Relaxed structures from a DFT study of Sc on Cd's site in Mg3CdTe4 (P-43m)

They can include metastable forms and reference structures, such as a clean host or a free molecule. Learned potentials proposed many of the starting structures, and made any amorphous part.

A periodic cell (Cd5Mg18ScTe24, net moment 1 μB), relaxed in DD-RSH-CAM:
48
Lattice="6.4584 -6.4584 6.4584 6.4584 -6.4584 -6.4584 6.4584 12.9167 0" pbc="T T T"
Te 8.134 -4.786 -4.77
Te 11.281 -1.628 -4.812
Te 8.091 1.63 -4.811
Te 11.237 4.793 -4.774
Mg 9.709 -6.452 -3.206
Mg 6.464 -3.21 -3.211
Mg 12.913 -3.228 -3.226
Mg 9.687 0.002 -3.219
Mg 6.455 3.229 -3.227
Mg 12.906 3.214 -3.214
Mg 9.662 6.456 -3.208
Te 4.823 -4.823 -1.639
Te 11.293 -4.816 -1.617
Te 8.098 -1.626 -1.62
Te 14.556 -1.641 -1.642
Te 4.815 1.643 -1.641
Te 11.276 1.628 -1.619
Te 8.081 4.815 -1.622
Te 14.547 4.826 -1.641
Sc 12.914 -12.91 -0.001
Cd 6.456 -6.458 0.003
Cd 12.93 -6.467 -0.001
Mg 3.236 -3.231 -0.011
Mg 9.687 -3.228 0.007
Mg 16.131 -3.239 0.006
Cd 6.455 0.016 -0.002
Cd 12.92 -0.014 0
Mg 3.24 3.242 0.006
Mg 9.685 3.229 0.006
Mg 16.132 3.235 -0.011
Cd 6.445 6.464 -0.006
Te 11.289 -8.105 1.621
Te 8.095 -4.819 1.637
Te 4.815 -1.622 1.625
Te 11.278 -1.637 1.643
Te 8.092 1.642 1.643
Te 14.554 1.628 1.627
Te 11.273 4.823 1.637
Te 8.078 8.108 1.618
Mg 9.707 -6.461 3.204
Mg 6.452 -3.208 3.208
Mg 9.684 0.002 3.227
Mg 12.914 3.212 3.21
Mg 9.659 6.466 3.203
Te 8.125 -8.122 4.765
Te 8.101 -1.642 4.816
Te 11.269 1.642 4.818
Te 11.241 8.128 4.764

A periodic cell (Cd5Mg18ScTe24, charge -3, net moment 2 μB), relaxed in DD-RSH-CAM:
48
Lattice="6.4584 -6.4584 6.4584 6.4584 -6.4584 -6.4584 6.4584 12.9167 0" pbc="T T T"
Te 7.91 -5.011 -5.029
Te 11.197 -1.718 -4.863
Te 11.266 4.83 -4.521
Mg 6.464 -3.314 -3.358
Mg 9.576 -6.47 -3.344
Mg 12.828 -3.278 -3.252
Mg 9.624 0.014 -3.342
Mg 12.963 3.116 -3.224
Mg 9.582 6.549 -3.214
Te 11.2 -4.908 -1.685
Te 8.072 -1.687 -1.725
Te 11.259 1.521 -1.667
Te 4.865 1.698 -1.681
Te 8.011 4.828 -1.657
Te 14.562 4.807 -1.651
Te 11.218 -11.003 -1.579
Te 4.823 -4.774 -1.648
Te 14.347 -1.695 -1.642
Te 1.929 -1.64 -1.589
Mg 16.767 -2.631 -0.481
Mg 9.644 -3.278 -0.051
Cd 6.454 -0.017 -0.075
Mg 9.648 3.183 -0.146
Cd 12.867 6.42 -0.081
Cd 13.004 -6.375 0.017
Mg 3.135 3.129 -0.009
Cd 12.986 0.059 0.09
Mg 16.036 3.261 0.136
Cd 6.503 6.484 0.118
Mg 9.672 9.581 0.122
Te 11.215 4.755 1.428
Te 14.686 -4.697 1.493
Te 11.33 -8.037 1.609
Te 8.053 -4.852 1.628
Te 11.24 -1.698 1.572
Te 4.846 -1.615 1.619
Te 8.079 1.614 1.601
Te 14.388 1.787 1.801
Te 8.221 7.934 1.803
Mg 12.981 -3.249 3.107
Mg 9.747 -6.434 3.218
Mg 6.443 -3.205 3.235
Mg 9.689 -0.059 3.191
Mg 12.451 3.827 3.829
Mg 10.278 5.967 3.827
Te 8.097 -1.645 4.806
Te 11.272 1.43 4.817
Sc 12.478 6.027 6.032

A periodic cell (Cd5Mg18ScTe24, charge -1, net moment 2 μB), relaxed in DD-RSH-CAM:
48
Lattice="6.4584 -6.4584 6.4584 6.4584 -6.4584 -6.4584 6.4584 12.9167 0" pbc="T T T"
Sc 12.916 6.455 -6.448
Te 8.1 -4.774 -4.769
Te 11.275 -1.637 -4.816
Te 8.094 1.642 -4.812
Te 11.265 4.778 -4.767
Mg 9.687 -6.451 -3.243
Mg 6.437 -3.212 -3.202
Mg 12.907 -3.227 -3.229
Mg 9.69 0.006 -3.231
Mg 6.455 3.225 -3.228
Mg 12.933 3.217 -3.204
Mg 9.684 6.459 -3.238
Te 8.094 4.814 -1.655
Te 8.118 -8.101 -1.639
Te 11.278 -4.82 -1.65
Te 8.101 -1.626 -1.634
Te 14.555 -1.644 -1.639
Te 4.815 1.639 -1.634
Te 11.281 1.626 -1.627
Te 11.258 8.104 -1.632
Cd 12.912 -6.471 0.005
Mg 3.217 -3.205 -0.01
Mg 9.686 -3.236 -0.009
Mg 16.144 -3.219 0.017
Cd 6.476 0.018 0
Cd 12.904 -0.027 0.005
Mg 3.227 3.219 0.017
Mg 9.687 3.235 -0.01
Mg 16.152 3.208 -0.011
Cd 6.47 6.467 0.002
Cd 12.917 6.455 -0.01
Te 11.265 -8.109 1.645
Te 8.109 -4.813 1.642
Te 4.821 -1.614 1.613
Te 14.549 1.62 1.616
Te 8.108 1.654 1.648
Te 11.254 4.82 1.643
Te 8.106 8.111 1.645
Te 11.256 -1.651 1.652
Mg 9.687 -6.469 3.236
Mg 6.46 -3.207 3.198
Mg 9.682 0.003 3.24
Mg 12.901 3.211 3.198
Mg 9.681 6.474 3.241
Te 4.823 -4.785 4.776
Te 8.107 -1.651 4.814
Te 11.264 1.648 4.818
Te 14.55 4.785 4.77
